Calculated properties

(0001) surface of α-Al2O3, hydroxylated with 15.3 bridging OH per nm², reaction O-H* + SiMe(OMe)3 → O-SiMe(OMe)2* + MeOH (first ligand exchange), cell area 1.37 nm² by r2SCAN+rVV10 (remark: this method missed its lab check on barriers; the saddle may be that of another motion) -> activation energy from the adsorbed state 0.90 eV, TS energy relative to isolated reactants 0.03 eV, transition-state energy relative to the adsorbed products 1.08 eV, overall barrier height including desorption, max(Ej − Ei) over all states i and later states j 0.90 eV
low-cristobalite SiO2(101) carrying 4.9 single (Q³) SiOH groups per 100 Å², reaction Ge-O-H* + ZnEt2 → Ge-O-ZnEt* + C2H6 (next cycle's ligand exchange; following O-H* + GeCl4 → O-GeCl3* + HCl and then O-GeCl3* + H2O → O-GeCl2(OH)* + HCl and then O-GeCl2(OH)* + H2O → O-GeCl(OH)2* + HCl and then O-GeCl(OH)2* + H2O → O-Ge(OH)3* + HCl; the grafted Ge is bonded to one O of the surface), cell area 1.63 nm² by HSE06-D3(BJ)//r2SCAN+rVV10 with a ωB97M-V cluster correction (remark: r2SCAN+rVV10 missed its lab check on barriers) -> activation energy from the adsorbed state 0.93 eV, TS energy relative to isolated reactants 0.16 eV, overall barrier height including desorption, max(Ej − Ei) over all states i and later states j 0.93 eV
slab of Ge(111) whose top-layer atoms are each capped with one H, etch step (*Ge)GeF3 → *GeF + GeF2(g) (GeF2 leaving), cell area 1.25 nm² by HSE06-D3(BJ)//r2SCAN+rVV10 (remark: r2SCAN+rVV10 missed its lab check on barriers) -> reaction barrier 1.25 eV, maximum energy increase from any state to any later state along the reaction path, counting desorption 1.28 eV
slab of Si(110) whose top-layer atoms are each capped with one H, etch step (*Si)(*SiH)2Si• + CH3F(g) → (*Si)(*SiH)2SiF + CH3(g) (the dangling bond taking F from CH3F), cell area 1.25 nm² by rev-vdW-DF2//r2SCAN+rVV10 (remark: r2SCAN+rVV10 missed its lab check on barriers; semilocal DFT tends to lower or remove radicals' barriers) -> activation energy from the adsorbed state 0.63 eV, TS energy relative to isolated reactants 0.46 eV, transition-state energy relative to the adsorbed products 1.36 eV, maximum energy increase from any state to any later state along the reaction path, counting desorption 0.63 eV
β-Si3N4(0001) with respective NH2 and NH surface densities of 6.0 and 6.0 nm⁻², reaction Al-N-H* + SiH2I2 → Al-N-SiH2I* + HI (next cycle's ligand exchange; following N-H* + AlMe3 → N-AlMe2* + CH4 and then N-AlMe2* + NH3 → N-AlMe(NH2)* + CH4 and then N-AlMe(NH2)* + NH3 → N-Al(NH2)2* + CH4; the grafted Al is bonded to one N and two NH2 of the surface), cell area 1.50 nm² by r2SCAN+rVV10 (remark: this method missed its lab check on barriers; a barrierless path may exist; a higher saddle may lie on the way; the saddle covers only a later part of the step) -> activation energy from the adsorbed state 0.67 eV, TS energy relative to isolated reactants -1.02 eV, overall barrier height including desorption, max(Ej − Ei) over all states i and later states j 1.44 eV
bare monoclinic HfO2(-111), ligand transfer O* + BBr3 → O-BBr2* + Br*, which hands Br to a top Hf atom (originally bonded to 6 O), 1.31 nm² cell by RPBE//r2SCAN+rVV10 (remark: not checked against measurements; a higher saddle may lie on the way) -> activation energy from the adsorbed state 0.25 eV
clean Si(001)-2×1 apart from a top layer of Ge, reaction AsH* → As* + H* (decomposition of an adsorbed fragment; the group's H moves to a surface Ge atom that is two bonds from its site) bridging the two atoms of one dimer (Ge and Ge), cell area 2.36 nm² by RPBE//r2SCAN+rVV10 (remark: r2SCAN+rVV10 missed its lab check on barriers; the path was followed in a higher electronic state) -> Ea 0.96 eV, reverse barrier 0.48 eV
fluorinated beta-Ga2O3(010), 11.6 F/nm², ligand transfer F* + B(NMe2)3 → NMe2* + BF(NMe2)2, which hands NMe2 to a top Ga atom (originally bonded to 3 F and 2 O), 1.37 nm² supercell by RPBE//r2SCAN+rVV10 (remark: r2SCAN+rVV10 missed its lab check on barriers; a lower path may exist; the surface is metastable, as it has a lower form) -> activation energy from the adsorbed state 0.78 eV, transition state energy with respect to the separated reactants 1.44 eV, ETS − E_products(ads) 1.54 eV